Calculated properties

Compound & Case & Theory & Result \\
\hline
gas-phase ligand exchange TiCpCl3 + Al(CH3)3 → Ti(CH3)Cl3 + Al(CH3)2Cp & - & ωB97X-D3(BJ) & relative entropy ΔS of the singlet TS in step 2 of 2 at 298 K and 1 bar (separated reactants as zero) -182.1 J/(mol K); ZPE(TS) − ΣZPE(separated reactants) for step 2 of 2 on the singlet path -1.6 kJ/mol \\
gas-phase reaction Hf(MeCp)2(CH3)2 + HOSiH2OSiH2OH → Hf(OSiH2OSiH2OH)(MeCp)2(CH3) + CH4 & path: direct proton transfer from the second OH; second reactant: a molecular model of a pair of neighbouring silanols; surface modeled: silica & ωB97X-D3(BJ) & relative entropy ΔS of the singlet TS in step 1 of 2 at 298 K and 1 bar (separated reactants as zero) -232.8 J/(mol K); ZPE(TS) − ΣZPE(separated reactants) for step 1 of 2 on the singlet path 6.0 kJ/mol \\
vapor-phase addition of HCHO to MoO2(C5H7O2)2 to form Mo(HCOO)(C5H7O2)2(OH) & acac: acetylacetonate & ωB97X-D3(BJ) & relative entropy of the step-2-of-2 transition state with respect to the separated reactants at 298 K and 1 bar, triplet pathway -166.3 J/(mol K); ΔZPE‡ (triplet path, step 2 of 2, relative to separated reactants) -4.7 kJ/mol \\
the gas-phase reaction Hf(CH3O)(MeCp)2(CH3) + cyclo[CH2SiH2CH2SiH2] → Hf(CH2SiH2CH2SiH2OCH3)(MeCp)2(CH3) & second reactant: a molecular model of a carbosilane ring of two Si; surface modeled: a low-k organosilicate & ωB97X-D3(BJ) & ΔS‡ for the singlet path at 298 K and a pressure of 1 bar, referenced to separated reactants -238.5 J/(mol K); zero-point contribution to the transition-state enthalpy relative to the separated reactants, singlet path 17.1 kJ/mol \\
gas-phase oxygen transfer Cu(acac) + N2O → CuO(acac) + N2 & acac: acetylacetonate & ωB97X-D3(BJ) & relative entropy of the step-2-of-2 transition state with respect to the separated reactants at 298 K and 1 bar, triplet pathway -128.2 J/(mol K); ΔZPE‡ (triplet path, step 2 of 2, relative to separated reactants) -7.5 kJ/mol \\
gas-phase metathesis NbBr5 + Al(N(CH3)2)3 → Nb(N(CH3)2)Br4 + Al(N(CH3)2)2Br & - & ωB97X-D3(BJ) & relative entropy ΔS of the singlet TS in step 2 of 2 at 298 K and 1 bar (separated reactants as zero) -222.4 J/(mol K); ZPE(TS) − ΣZPE(separated reactants) for step 2 of 2 on the singlet path 9.2 kJ/mol \\
gas-phase protolysis Pt(MeCp)(CH3)2I + HI → Pt(MeCp)(CH3)I2 + CH4 & - & ωB97X-D3(BJ) & relative entropy ΔS of the singlet TS in step 2 of 2 at 298 K and 1 bar (separated reactants as zero) -147.4 J/(mol K); ZPE(TS) − ΣZPE(separated reactants) for step 2 of 2 on the singlet path 11.8 kJ/mol \\
gas-phase formation of In(SiCl3)(CH3)2 and SiCl3CH3 from In(CH3)3 and Si2Cl6 by silylation & - & ωB97X-D3(BJ) & relative entropy ΔS of the singlet TS in step 1 of 2 at 298 K and 1 bar (separated reactants as zero) -211.6 J/(mol K); ZPE(TS) − ΣZPE(separated reactants) for step 1 of 2 on the singlet path 8.6 kJ/mol \\